Formula, Functional, Remark, Result
"single Mo adatom at a close-packed step on Mo(110) with 50% Al in the edge row, at every other site", transition-state theory on r2SCAN+rVV10, "this method missed its lab check on barriers; the adatom is metastable, as it's lower once it enters or rearranges the surface; the slab's magnetism may be an artefact; the added element's arrangement is assumed; the prefactor is assumed, and may be tenfold off", exchange rate per path for step descent at 25 °C 24 s⁻¹; exchange rate per path for step descent at 100 °C 3700 s⁻¹; exchange rate per path for step descent at 250 °C 1.2e+06 s⁻¹; exchange rate per path for step descent at 400 °C 2.9e+07 s⁻¹
single adatom of Ru at a step of type A (square microfacet) on Cu(111), transition-state theory on r2SCAN+rVV10, "this method missed its lab check on barriers; the adatom is metastable, as it's lower once it enters or rearranges the surface; the prefactor is assumed, and may be tenfold off; only a scale, as the barrier is under 3 kT", exchange rate per path for step descent at 400 °C 1.2e+11 s⁻¹
"single Rh adatom at an Ta-substituted A-type step of Rh(111), with every second edge atom replaced by Ta", transition-state theory on r2SCAN+rVV10 with PBEsol's prefactor, "this method missed its lab check on barriers; the slab's magnetism may be an artefact; the added element's arrangement is assumed; the prefactor is assumed, and may be tenfold off", exchange rate per path for step descent at 25 °C 100000 s⁻¹; exchange rate per path for step descent at 100 °C 3e+06 s⁻¹; exchange rate per path for step descent at 250 °C 1.5e+08 s⁻¹; exchange rate per path for step descent at 400 °C 1.2e+09 s⁻¹
"single Ir adatom at an Mg-substituted A-type step of Ir(111), with every second edge atom replaced by Mg", transition-state theory on r2SCAN+rVV10, "this method missed its lab check on barriers; the adatom is metastable, as it's lower once it enters or rearranges the surface; the added element's arrangement is assumed; the prefactor is assumed, and may be tenfold off", exchange rate per path for step descent at 25 °C 2.3e+09 s⁻¹; exchange rate per path for step descent at 100 °C 9.3e+09 s⁻¹; exchange rate per path for step descent at 250 °C 4.7e+10 s⁻¹; exchange rate per path for step descent at 400 °C 1.2e+11 s⁻¹